Simulation summary

low-density amorphous InGaZnO4 (5.24 g/cm³), O atom (bonded to 2 Ga and 1 Zn at 1.84 to 2.04 Å), defect-free, melt-quenched sample 4; HSE06 on r2SCAN geometries (remark: such values missed their lab check; a learned potential made the glass); ¹⁷O quadrupole coupling C_Q (eQV_zz/h) 6.29 MHz
InGaZnO4 in the R3m structure with 6.25% Se occupancy of the O positions (dopant density 3.1×10²¹ cm⁻³), crystal with Ga and Zn in separate layers, periodic array of neutral dopants, site beside 1 Ga and 3 Zn, at the undoped r2SCAN lattice, site symmetry 3m, no spin-orbit coupling; r²SCAN (remark: not checked against measurements; another form is close in energy, and other methods may prefer it; the valence band edge is ill-defined); calculated mean energy of the second-lowest impurity band in the gap (above the valence band edge) 0.48 eV; calculated bottom of the second-lowest impurity band in the gap (above the valence band edge) 0.22 eV; calculated top of the second-lowest impurity band in the gap (above the valence band edge) 0.69 eV; filling of the second-lowest impurity band in the gap 100 %; share on Se of the second-lowest impurity band in the gap 33 %; share on Se's neighbors of the second-lowest impurity band in the gap 26 %
SiO2(101) surface (α-cristobalite) bearing 4.9 OH/nm² as single silanols, reaction O-SiH3* + H2O → O-SiH2(OH)* + H2 (co-reactant's ligand exchange; following O-H* + SiH3(NiPr2) → O-SiH3* + HNiPr2; the grafted Si is bonded to one O of the surface), periodic surface cell, 1.63 nm²; r2SCAN+rVV10 (remark: this method missed its lab check on barriers); Ea (relative to the adsorbed state) 1.20 eV; ETS relative to separated reactants 0.49 eV; barrier for the back reaction of the adsorbed products 1.92 eV
(2×2)-O/Ru(0001) (0.25 ML, hcp hollow), C atom (in C4F5; bonded to 2 F and C, and to Ru of the surface) of reacted hexafluorobutadiene (split into F (on Ru) and C4F5 (on O and Ru)), 0.99 nm⁻² coverage; RPBE ΔSCF on r2SCAN+rVV10 geometries (remark: its lab check passed, but had no case like this; other products may be lower); EB(C 1s) (EF = 0, calibrated to one experimental line) 287.06 eV
dissociation of gaseous B2H6 into two BH3 fragments; r2SCAN-D4//ωB97X-D3(BJ) (remark: not checked against measurements); BDE at 0 K 1.84 eV
CH3CH(CH3)O loss from AlH(CH3CH(CH3)O)* to give AlH* + CH3CH(CH3)O* on Al3Ti(110) (Al-terminated); RPBE//rev-vdW-DF2 (remark: this method puts whole depositions too far uphill); surface reaction energy ΔE, each adsorbate in its own cell 0.43 eV
gas-phase ion-pair formation e⁻ + ZrCl3(NMe2) → ZrCl2(NMe2)⁺ + Cl⁻ + e⁻; PBE0-D3(BJ)//ωB97X-D3(BJ) (remark: not checked against measurements); minimum energy thermochemically required for the reaction at 0 K 8.22 eV
bare Mo(110), reaction [C4H7O]* + Hf(NMe2)4 → NMe2* + [C4H7O]Hf(NMe2)3* (Hf(NMe2)4 = tetrakis(dimethylamido)hafnium) at a full inhibitor layer of butanal (bound by butanal → C4H7O* + ½ H2; 5.9 per nm²), 1.54 nm² cell; optB88-vdW//r2SCAN+rVV10 (remark: not checked against measurements; from a constrained structure, not a true saddle); ETS relative to the separated reactants 4.83 eV; activation energy Ea referenced to the adsorbed state 5.60 eV
InAs (space group F-43m) doped with 6.6×10²⁰ cm⁻³ Si occupying 3.7% of the As sublattice, periodically repeated neutral impurities, r2SCAN+rVV10 lattice of the pure host; r²SCAN (remark: not checked against measurements); spin-orbit correction to the Fermi level's depth below the valence band maximum of the undoped host with rigid bands at the same hole density 0.097 eV
amorphous MoO3 with an OH density of 4.1 nm⁻², as a model of native Mo oxide, tetrakis(dimethylamido)hafnium adsorbed on a full inhibitor layer of ethanol (bound by EtOH + OH* → C2H5O* + H2O; 3.4 per nm²), simulation cell cross-section 1.46 nm²; optB88-vdW//r2SCAN+rVV10 (remark: not checked against measurements; includes a rearrangement of the surface; its electronic state is in doubt; one patch of a glass that a learned potential made); ΔE_ads for the molecularly adsorbed state (negative = stable) -1.87 eV
ZrRhSn [P-62m], r2SCAN structure; HSE06 + Boltzmann transport with a constant mean free path (remark: not checked against measurements); orbital contribution to the transverse MR ratio (3-axis avg., B·λ = 100 T·nm) 0.63 %; orbital contribution to the transverse MR ratio (3-axis avg., B·λ = 1000 T·nm) 27 %; three-axis-averaged longitudinal orbital magnetoresistance at Bλ = 100 T·nm 0.33 %; three-axis-averaged longitudinal orbital magnetoresistance at Bλ = 1000 T·nm 9.5 %
near-interfacial W-on-In defect (H added) in Al2O3 (amorphous) on In2O3(001) (bixbyite), 0.9 Å from interface 1, on the bixbyite In2O3 side; HSE06 (remark: one site in one model; the passivant doesn't stay bonded at the defect; its depth differs with its charge); total spin magnetization in charge state +3 1 μ_B; highest Hirshfeld atomic spin density, on W, q = +3 0.75 μ_B
the gas-phase dissociative electron attachment e⁻ + SnMeCl3 → SnCl3 + CH3⁻; r2SCAN-D4//ωB97X-D3(BJ) (remark: not checked against measurements); minimum energy thermochemically required for the reaction at 0 K 2.73 eV
intermetallic NiAl(111) slab [Pm-3m, #221], 16.5 Å slab model cleaved along a stepped path, 4.05 Å by 7.01 Å cell, Al atom 0.46 Å deeper than the atom nearest the vacuum; r²SCAN; q_Bader 1.51 e; d_min(Al-Ni) 2.404 Å
organosilicate glass (SiCOH) with CH2 as a quarter of its bridges (modelled as Si32C16O48H32), reaction Si-O + HBr → Si-Br + H-O of one molecule with one Si-O bond, at one 1.62 Å bond picked for a low product, with the attacked Si bonded to 4 O, and the leaving O to 2 Si at an angle of 131° to the bond; PBE0-D3(BJ) on r2SCAN+rVV10 geometries (remark: the same calculation in r2SCAN+rVV10 missed its lab check on reaction energies; the glass is a bond-switching model); product-state energy with the free molecule plus empty glass as the zero of energy (negative = more stable) -0.07 eV
a 6-atom Rh cluster on bare wurtzite ZnO(10-10), lowest form found, unreacted with the surface; r2SCAN+rVV10 (remark: this method missed its lab check; rests on an intact structure that is metastable against reacting with the surface); cluster binding energy per atom vs. separated adatoms on the surface (positive = bound) 1.53 eV; reaction energy for cluster(N) → cluster(N−1) + isolated adatom, all adsorbed 1.96 eV; formation energy per metal atom (reference: bulk metal) 1.91 eV; cohesive energy per atom of the adsorbed cluster, including its bonding to the surface, vs. free atoms (positive = bound) 3.88 eV; energy to split into supported clusters of 4 and 2 atoms 2.48 eV; energy to split into supported clusters of 3 and 3 atoms 2.19 eV
SiHMe3 adsorbed on hydroxylated monoclinic HfO2(-111), with 2.3 terminal OH, 2.3 bridging OH and 2.3 H2O per nm², 0.76 intact molecules per nm²; r2SCAN+rVV10; Q_Bader(adsorbate), net 0.04 e; change in vacuum level on adsorption -0.37 eV
gas-phase reaction Ti(CH3CH(CH3)O)4 → TiH(CH3CH(CH3)O)3 + CH3C(CH3)O; ωB97M(2)//PBE0-D3(BJ) (remark: the same calculation in ωB97M-V missed its lab check on main-group barriers; the saddle lies below the separated products); enthalpy of activation at 298 K for a single step 190.3 kJ mol⁻¹
atomic F adsorbed on clean Ag(111), adsorbate density 0.87 nm^-2; rev-vdW-DF2 (remark: the same calculation in r2SCAN+rVV10 missed its lab check); adsorbate binding energy Eb (more negative = stronger binding) -3.78 eV; adsorption energy relative to ½ F2 -2.60 eV
amorphous WO3 surface bearing 4.1 OH groups per square nanometer, a model of the native oxide on W metal, reaction O-[C3H9Si]* + MoCl5 → O-MoCl4* + [C3H9Si]Cl at a full inhibitor layer of (dimethylamino)trimethylsilane (bound by SiMe3(NMe2) + H* → SiC3H9* + C2H7N; 2.7 per nm²), less one molecule per cell,, in-plane cell area 1.46 nm², pressure of the gas 10 Pa; transition-state theory on HSE06-D3(BJ)//r2SCAN+rVV10 (remark: not checked against measurements; an unconfirmed saddle; one patch of a glass that a learned potential made; with estimated vibrations); log10(k/s⁻¹) from the adsorbed state at 400 °C -11.3
intermetallic RuAl [Pm-3m, #221], sheared along [1-10] on (110), cell otherwise free to relax; r²SCAN; smallest ruthenium–ruthenium separation at maximum stress between atoms that were neighbours at zero strain 2.72 Å; length of the longest original Ru–Ru bond at the stress maximum 3.41 Å; smallest aluminum–aluminum separation at maximum stress between atoms that were neighbours at zero strain 2.72 Å; length of the longest original Al–Al bond at the stress maximum 3.41 Å; smallest ruthenium–aluminum separation at maximum stress between atoms that were neighbours at zero strain 2.59 Å; largest separation of initially neighbouring ruthenium and aluminum atoms at the highest stress reached 2.66 Å
amorphous In-Ga-Zn oxide (In:Ga:Zn = 4:1:1), In atom (bonded to 5 O; to 6 O without the defect; 3.18 Å from the defect) at interstitial H (charge -1; as H on metal; nearest metals Zn at 1.7 Å, In at 2.1 Å, Ga at 2.2 Å, In at 3.2 Å and In at 3.7 Å); HSE06 on r2SCAN geometries (remark: such values missed their lab check, which had only other elements; a learned potential made the glass; usually not the lowest form at this charge; includes a lasting rearrangement of the glass); ¹¹⁵In nuclear quadrupole coupling constant (C_Q) 209 MHz
the hcp Ru(0001) / about 7 Å of melt-quenched RuO2 / hcp Ru(0001) junction, the lowest in energy of 3 small samples, listed from the bottom up, close-packed rows parallel; r2SCAN + Landauer transport (remark: this method missed its lab check on sharp joins of pure metals; a learned potential made the glass; the film has reacted with the leads); spin-up resistance-area product 7.17 fΩ m²; spin-down resistance-area product 8.26 fΩ m²
AlN(0001) with 75% NH2 and 25% NH3 on the top-layer Al sites, surface N atom (bonded to H, N and Al; accepting 2 H bonds from N, donating an H bond to N; level with the adsorbate-free surface's top heavy atom) beside reacted XeF2 (split into Xe (with no bond to the surface), F (with no bond to the surface) and F (on Al)), 1.00 nm⁻² coverage; r2SCAN ΔSCF on r2SCAN+rVV10 geometries (remark: its lab check passed, but had no case like this; the slab has an unscreened polarization field; the slab's own field lowers the top's lines by roughly 0.55 eV against the substrate's; other products may be lower); N 1s BE (vs. E_vac of the adsorbate-free surface, one-point calibration to experiment) 402.12 eV; XPS chemical shift of N 1s from the substrate component 1.42 eV; N 1s initial-state shift vs. the substrate line 0.60 eV
zirconium lead telluride (Zr5Pb3Te) [P63/mcm, #193], r2SCAN-relaxed structure; LAK; ballistic conductance per unit area across the (0001) plane 0.207 ×10¹⁵ S/m²; ballistic conductance per unit area across the (10-10) plane 0.143 ×10¹⁵ S/m²; ballistic conductance per unit area across the (11-20) plane 0.144 ×10¹⁵ S/m²; ballistic conductance per unit area across the (10-11) plane 0.188 ×10¹⁵ S/m²
Al(CH3CH(CH2)CH3)3 adsorbed on Al-terminated θ-CuAl2(001) precovered with 2.7 CH3CH(CH2)CH3 per nm², 1.83 nm² cell; rev-vdW-DF2 (remark: the layer rearranges into a higher form than its reference, and a lower one may exist; it may split as it lands; the search may have missed a lower arrangement of the layer); shortest Al_ads–Al_surf distance 2.77 Å; closest C(ads)–Al(surf) contact 2.46 Å; longest Al–C bond in the adsorbed species 2.09 Å; maximum C-C bond length within the adsorbate 1.55 Å
SiH2Cl2/GaN(10-10), clean surface, coverage 1.01 per nm², reacted: split into SiH2Cl (on Ga and N) and Cl (on Ga), 1 Si-Cl bond opened; ωB97M-V//r2SCAN+rVV10 (remark: not checked against measurements; other products may be lower); reactive adsorption energy from the gas (negative if exothermic) -3.43 eV
amorphous Ga-Zn-O with Ga:Zn = 5:1, Ga atom (bonded to 4 O; 2.86 Å from the defect) at an O vacancy holding one H (charge -1; as H on metal; the missing O was bonded to 2 Ga and 1 Zn; nearest metals Ga at 1.2 Å, Ga at 1.8 Å, Zn at 2.5 Å, Ga at 3.3 Å and Ga at 3.3 Å); r²SCAN (remark: not checked against measurements; a learned potential made the glass; metals trap two of the electrons, and in HSE06 such forms are almost never as stable as charge +1; without the cell's charged background, about 0.2 eV higher per unit of positive charge; with the core hole its sign may differ); Ga 1s XPS binding energy shift (initial-state approximation) referenced to the mean of all Ga sites in the defect-free film 0.10 eV; initial-state ΔBE(Ga 1s) vs. the same atom without the defect 0.02 eV
H3PO4-aided reaction of Si(NH2)2(OH)-N(SiH3)2 (SiN cluster model) with liquid water to break the Si-N bond, with 3 extra explicit water molecules and 1 M etchant, via an associative route; ωB97M-V/SMD//B3LYP-D4 (remark: this method missed its lab check); ΔE(IM3, adduct) relative to separated reactants -139.8 kJ mol⁻¹; electronic energy of TS4 (H transfer) relative to the separated reactants -135.7 kJ mol⁻¹; ΔE(INT4, adduct) vs. separated reactants -140.8 kJ mol⁻¹; electronic energy of the fifth transition state (Si–O bond breaking) relative to the isolated reactants -105.7 kJ mol⁻¹; relative electronic energy of adduct IM5 (separated reactants as zero) -137.9 kJ mol⁻¹; electronic energy of the sixth transition state relative to the separated reactants (Si-O forms) -107.6 kJ/mol
gaseous HfCl4(CO), name: carbonyltetrachlorohafnium; ωB97M-V//ωB97X-D3(BJ); Cl 3p character of the orbital vacated on vertical ionization 98 %; rms radius of the hole orbital for vertical ionization 2.2 Å
an adlayer of CH3 on Hf/N-terminated HfN(100), 1.03 nm² cell; r2SCAN+rVV10//rev-vdW-DF2 (remark: not checked against measurements; the surface itself rearranges; at best metastable in rev-vdW-DF2; a forced packing, past saturation; the program warned about an electronic state); mean adsorption energy per adsorbate at 13.6 per nm² (negative values mean binding) -1.02 eV
neutral Rh atom interacting with a neutral Au atom in vacuum, lowest-energy state found, zero impact parameter, as a function of c.m. collision energy; scalar-relativistic LDA (remark: not checked against measurements); distance of closest approach r0 at E = 1000 eV 0.740 Å; distance of closest approach r0 at E = 3000 eV 0.544 Å